First-principles data

a free-standing (001) slab of tetragonal (P42/nmc) HfO2 with 6 cation layers (clean (1×2) slab, indexed to a 3.6 Å × 3.6 Å × 5.2 Å cell) was studied in r²SCAN on r²SCAN+rVV10 geometries (remark: not checked against measurements; it may have no barrier to the lower form; only metastable), where its surface energy γ (mean of both faces) equals 1.49 J/m^2, its relative energy with the bulk monoclinic (P21/c) phase set to zero equals 540.5 meV per cation and its magnitude of the vacuum-level step across the film equals 0.00 eV.
Within r²SCAN+rVV10, an M-phase (P21/c) ZrO2 (111) film with 2 layers of metal ions and vacuum on both sides (surface oxygen replaced by fluorine (2 F per O), 4 O exchanged per side per 49 Å²) (remark: not checked against measurements) is found to have a surface energy γ (mean of both faces, relative to the crystal and free HF and H2O at 0 K) of -0.82 J/m^2, an excess energy over the bulk monoclinic (P21/c) polymorph and free HF and H2O molecules at 0 K of -631.1 meV per cation, an energy of the exchange reaction between the bare film and HF, evolving H2O, per O replaced by 2 F (negative if exothermic) of -1.803 eV, a magnitude of the vacuum-level step across the film of 0.00 eV and an ionisation energy change ΔIE from the bare film (bulk band-edge reference, two-face average) of 2.83 eV.
Within PBEsol in Quantum ESPRESSO on r²SCAN+rVV10 geometries, an M-phase (P21/c) Hf0.5Zr0.5O2 (-101) film with 8 layers of metal ions and vacuum on both sides (ordered in alternate Hf and Zr planes, both in-plane lattice constants strained by +3%, zero adsorbate coverage) (remark: not checked against measurements) is found to have a surface energy γ (mean of both faces, relative to the equally strained crystal) of 1.23 J/m^2.
Within LDA on rescaled PBEsol geometries, the aluminum-terminated (100) face of nickel monoaluminide (Pm-3m) (unreconstructed surface) (remark: not checked against measurements) is found to have a surface energy γ (chemical potentials midway between the pure elements' limits) of 2.23 J/m^2.
Within r²SCAN on r²SCAN+rVV10 geometries, free-standing wz-ZnO(0001) (bulk space group P6_3mc, thickness of 4 cation layers) (2×2 cell, with 1 × (O²⁻ added on the positive face and O²⁻ taken off on the negative face) per 36 Å² cell) (remark: not checked against measurements) is found to have a surface energy γ (mean of both faces) of 1.59 J/m^2, an excess energy over wurtzite bulk (P63mc) of 447.6 meV per cation and an E_vac at the face with positive polarisation charge referenced to E_vac at the face with negative polarisation charge of -0.04 eV.
Within r²SCAN+rVV10, a (001)-cut slab of θ-Al2O3 (C2/m) with 6 cationic layers and vacuum on both sides (planes indexed in a 11.8 × 2.9 × 5.6 Å lattice, (2×1) surface mesh, loading of 3 H2O/34 Å² on each face) (remark: this method missed its lab check) is found to have a surface energy γ (mean of both faces, relative to the crystal and free H2O at 0 K) of -0.47 J/m^2 and an adsorption energy per H2O relative to the bare film (negative if favorable) of -2.273 eV.
The (10-12) surface of Ru (P63/mmc) (unreconstructed, terrace ending in a close pair of planes, vicinal to (10-11), second lowest-energy edge termination in PBEsol, whose least coordinated atom is Ru with 7 neighbours) was studied in RPBE on rescaled PBEsol geometries (remark: not checked against measurements), where its surface energy γ equals 2.89 J/m^2.
Within r²SCAN on r²SCAN+rVV10 geometries, a freestanding (001)-oriented brookite (Pbca) TiO2 film 6 cation layers thick (indices for (a, b, c) = (9.2, 5.4, 5.1) Å, 3 H2O(ads) per 50 Å² on each side) (remark: the same calculation in r2SCAN+rVV10 missed its lab check) is found to have a surface energy γ (mean of both faces, relative to the crystal and free H2O at 0 K) of 0.02 J/m^2 and an adsorption energy per H2O relative to the bare film (negative if favorable) of -1.170 eV.
Within GGA-PBEsol, cobalt disilicide(331) (CaF₂ structure, non-reconstructed, cut off-axis from (111), complete Si–Co–Si sandwich atop each terrace, step-edge termination with the third lowest PBEsol energy midway between the Si-rich and Co-rich limits, fewest neighbors on Co (4), 1 fewer Si per edge repeat than bulk and terraces account for) (remark: not checked against measurements) is found to have a surface energy γ (chemical potentials midway between the pure elements' limits) of 2.48 J/m^2.
nickel disilicide(223) (CaF₂ structure, non-reconstructed, cut off-axis from (111), complete Si–Ni–Si sandwich atop each terrace, step-edge termination with the next-to-lowest PBEsol energy midway between the Si-rich and Ni-rich limits, fewest neighbors on Si (5), 1 more Si per edge repeat than bulk and terraces account for) was studied in r²SCAN+rVV10 on rescaled PBEsol geometries (remark: not checked against measurements), where its surface energy γ (chemical potentials midway between the pure elements' limits) equals 1.62 J/m^2.
a free-standing (100) film of 10 cation layers cut from rutile (P42/mnm) SnO2 (bare) was studied in PBEsol on r²SCAN+rVV10 geometries (remark: not checked against measurements), where its surface energy γ (mean of both faces) equals 1.26 J/m^2, its ΔE vs. bulk rutile (P42/mnm) equals 240.0 meV per cation and its magnitude of the vacuum-level step across the film equals 0.01 eV.
Within rev-vdW-DF2, Mo3Al(211) (Pm-3n) (outer planes as cut: Al2Mo2/Mo2/Mo2/Al2Mo2 at depths of 0.0/0.5/1.5/2.0 Å) (remark: not checked against measurements) is found to have a surface energy γ (at mid-range chemical potentials) of 3.21 J/m^2, a surface energy γ (Al-poor limit) of 3.26 J/m^2 and a surface energy γ (Al-rich limit) of 3.16 J/m^2.